Mg3AuN in Pm-3m, no. 221; optB88-vdW; frequency of the lowest Γ-point optical mode (negative values denote imaginary frequencies): 115.8 1/cm